DFT results

DFT-PBEsol gives MnCoZn2 in I4/mmm a DOS near E_F (about ±0.2 eV) of 0.554 states/eV per atom, an average Fermi velocity of 4.199 10⁵ m/s, a spin polarisation in the vicinity of the Fermi level of -37.65 % and a highest spin magnetic moment among all atomic sites of 3.207 μB.

r2SCAN+D3(BJ) predicts that a freestanding sheet of NbW4S5Se5 in Cm, No. 8 (2 ML) (remark: doubtful: the average over energy may be far from the value at the Fermi level itself, and can even change the other way) has a DOS near E_F (about ±0.2 eV) of 0.280 states/eV per atom.

hybrid DFT (HSE06) gives Mg5Sc3 in I4/mmm, No. 139 a DOS near E_F (about ±0.2 eV) of 0.553 states/eV per atom.

DFT (r2SCAN) predicts that Ta3W5 in P4/mmm, No. 123 has a DOS near E_F (about ±0.2 eV) of 0.440 states/eV per atom.

DFT-PBEsol gives the ScZr2Co(001) surface in Pnma, No. 62 (thickness t = 8.5 Å) a DOS near E_F (about ±0.2 eV) of 1.447 states/eV per atom.

hybrid DFT (HSE06) predicts that the TaWGe2Si2(110) surface in P4/mmm, No. 123 (thickness t = 9.3 Å) has a DOS near E_F (about ±0.2 eV) of 0.477 states/eV per atom.

DFT (r2SCAN) gives the Ba2Cu3Se2O2(100) surface in I4/mmm, No. 139 (thickness t = 4.0 Å) (remark: doubtful) a DOS near E_F (about ±0.2 eV) of 0.426 states/eV per atom.

hybrid DFT (HSE06) gives CaZnIn in P-62m, No. 189 a DOS near E_F (about ±0.2 eV) of 0.446 states/eV per atom.

hybrid DFT (HSE06) gives the Hf2Zr3C2N3(001) surface in I4/mmm, No. 139 (thickness t = 11.4 Å) a DOS near E_F (about ±0.2 eV) of 0.289 states/eV per atom.

SCAN+rVV10 predicts that YSc4Hf in Amm2, No. 38 has a DOS near E_F (about ±0.2 eV) of 1.519 states/eV per atom.

DFT (LDA) gives the YTi2Co2(100) surface in I4/mmm, No. 139 (thickness t = 12.3 Å) a DOS near E_F (about ±0.2 eV) of 1.034 states/eV per atom.

r2SCAN+rVV10 predicts that the Mo2CoNiSi2(11-20) surface in R3m, No. 160 (thickness t = 7.7 Å) has a DOS near E_F (about ±0.2 eV) of 0.886 states/eV per atom.

DFT-PBEsol gives the L21 TiCo2Ge(110) surface (thickness t = 8.2 Å) a DOS near E_F (about ±0.2 eV) of 0.746 states/eV per atom, a spin polarisation in the vicinity of the Fermi level of 2.20 % and a highest spin magnetic moment among all atomic sites of 0.551 μB.

EV93 predicts that the BaGa2Ge2(10-11) surface in P-3m1, No. 164 (thickness t = 6.7 Å) has a DOS near E_F (about ±0.2 eV) of 0.119 states/eV per atom.

HISS predicts that TaMn4Al3 in P4/mmm has a DOS near E_F (about ±0.2 eV) of 0.296 states/eV per atom, a spin polarisation in the vicinity of the Fermi level of -17.62 % and a highest spin magnetic moment among all atomic sites of 3.989 μB.

hybrid DFT (HSE06) gives the MoNiSi(010) surface in Pnma, No. 62 (thickness t = 9.0 Å) a DOS near E_F (about ±0.2 eV) of 0.320 states/eV per atom.